First-principles data

Compound & System & Theory & Remark & Result \\
\hline
Sr-substituted polar orthorhombic HfO2 with Sr on 3.12% of cation sites and 1.56% of the O sites vacant to compensate it & (001) film at -3% biaxial strain, one quasi-random Hf31SrO63 cell, lowest unconstrained path found for polarization reversal in 32 formula units & PBEsol & not checked against measurements; the path passes a structure below both polar states & polarisation switching barrier 28.0 meV per formula unit \\
polar orthorhombic (Pca21) Hf0.5Zr0.5O2 & (001) film at 0% biaxial strain, one quasi-random Hf16Zr16O64 cell, uniform polarization reversal through the tetragonal structure & r²SCAN & not checked against measurements & polarisation switching barrier 63.1 meV per formula unit; spontaneous polarisation along c, taken as half the switched charge 52.0 μC cm⁻² \\
Ce-doped polar orthorhombic (Pca2_1) HfO2 with Ce on 6.25% of cation sites, the dopants filling adjacent cation planes normal to the polar phase's c axis in turn & stress-free, Hf30Ce2O64 cell, lowest unconstrained path found for polarization reversal in 32 formula units & LDA & not checked against measurements & polarisation switching barrier 62.4 meV per formula unit \\
Pca2₁ Hf0.5Zr0.5O2 with In on 3.12% and Ta on 3.12% of the cation sites & stress-free, one quasi-random Hf15Zr15InTaO64 cell, uniform polarization reversal with oxygen crossing the cation planes, through Pbcm & PBEsol & not checked against measurements & polarisation switching barrier 150.8 meV per formula unit; E_reversed − E_initial (dopants fixed in place) 0.2 meV per formula unit; spontaneous polarisation along c, taken as half the switched charge 67.2 μC cm⁻² \\
polar orthorhombic (Pca21) Hf0.5Zr0.5O2 with La on 6.25% of the cation sites, Ti on 3.12% of the cation sites and compensating vacancies on 1.56% of the O sites & stress-free, one quasi-random Zr15Hf14La2TiO63 cell, uniform polarization reversal with oxygen crossing the cation planes, through Pbcm & r²SCAN+rVV10 & not checked against measurements & polarisation switching barrier 130.6 meV per formula unit; E_reversed − E_initial (dopants fixed in place) 6.4 meV per formula unit; spontaneous polarisation along c, taken as half the switched charge 66.5 μC cm⁻² \\
yttrium-doped wurtzite Al0.67Sc0.33N (16.7% of cation sites) & stress-free, one quasi-random Al24Sc16Y8N48 cell, lowest unconstrained path found for polarization reversal in 48 formula units & LDA & not checked against measurements & polarisation switching barrier 38.5 meV per formula unit \\
lanthanum-doped wurtzite Al0.67Sc0.33N (8.33% of cation sites) & (0001) film at 0% biaxial strain, one quasi-random Al28Sc16La4N48 cell, lowest unconstrained path found for polarization reversal in 48 formula units & HSE06 on r²SCAN+rVV10 geometries & not checked against measurements & polarisation switching barrier 56.1 meV per formula unit \\
polar orthorhombic HfO2 (space group Pca2₁) & (101) film at -3% biaxial strain, uniform polarization reversal with the polar and spacer layers swapping roles & r²SCAN+rVV10 & not checked against measurements & polarisation switching barrier 35.2 meV per formula unit; spontaneous polarisation along c, taken as half the switched charge 59.8 μC cm⁻²; out-of-plane spontaneous polarisation 44.3 μC cm⁻² \\
polar o-ZrO2 with 12.5% of the cations replaced by Ti & stress-free, one quasi-random Zr28Ti4O64 cell, uniform polarization reversal with oxygen crossing the cation planes, through Pbcm & LDA & not checked against measurements & polarisation switching barrier 99.5 meV per formula unit; E_reversed − E_initial (dopants fixed in place) -0.1 meV per formula unit; spontaneous polarisation along c, taken as half the switched charge 67.2 μC cm⁻² \\
boron-doped wurtzite Al0.75Sc0.25N (4.17% of cation sites) & stress-free, one quasi-random Al34Sc12B2N48 cell, lowest unconstrained path found for polarization reversal in 48 formula units & LDA & not checked against measurements & polarisation switching barrier 65.0 meV per formula unit \\
boron-doped wurtzite Al0.75Sc0.25N (8.33% of cation sites) & (0001) film at -1% biaxial strain, one quasi-random Al32Sc12B4N48 cell, lowest unconstrained path found for polarization reversal in 48 formula units & LDA & not checked against measurements & polarisation switching barrier 51.0 meV per formula unit \\
Cd-substituted polar orthorhombic ZrO2 with Cd on 6.25% of cation sites and 3.12% of the O sites vacant to compensate it & stress-free, one quasi-random Zr30Cd2O62 cell, uniform polarization reversal with the polar and spacer layers swapping roles & LDA & not checked against measurements & polarisation switching barrier 49.2 meV per formula unit; E_reversed − E_initial (dopants fixed in place) 42.4 meV per formula unit; spontaneous polarisation along c, taken as half the switched charge 50.4 μC cm⁻² \\
Mg-substituted polar orthorhombic ZrO2 with Mg on 9.38% of cation sites and 4.69% of the O sites vacant to compensate it & stress-free, one quasi-random Zr29Mg3O61 cell, lowest unconstrained path found for polarization reversal in 32 formula units & PBEsol & not checked against measurements; a more distorted form of the stress-free polar phase is lower; its saddle is one of uniform reversal & polarisation switching barrier 13.7 meV per formula unit \\
erbium-doped wurtzite AlN (33.3% of cation sites) & stress-free, one quasi-random Al32Er16N48 cell, lowest unconstrained path found for polarization reversal in 48 formula units & r²SCAN & not checked against measurements & polarisation switching barrier 35.1 meV per formula unit \\
wurtzite Al0.75Sc0.25N with Y on 16.7% of the cation sites & (0001) film at +3% biaxial strain, one quasi-random Al28Sc12Y8N48 cell, uniform polarization reversal through the layered hexagonal structure & PBEsol & not checked against measurements & polarisation switching barrier 64.9 meV per formula unit; E_reversed − E_initial (dopants fixed in place) 3.1 meV per formula unit \\
polar orthorhombic (Pca21) Hf0.5Zr0.5O2 with Er on 12.5% of the cation sites and compensating vacancies on 3.12% of the O sites & stress-free, one quasi-random Hf14Zr14Er4O62 cell, uniform polarization reversal with the polar and spacer layers swapping roles & r²SCAN+rVV10 & not checked against measurements & polarisation switching barrier 40.0 meV per formula unit; E_reversed − E_initial (dopants fixed in place) 39.1 meV per formula unit; spontaneous polarisation along c, taken as half the switched charge 40.5 μC cm⁻² \\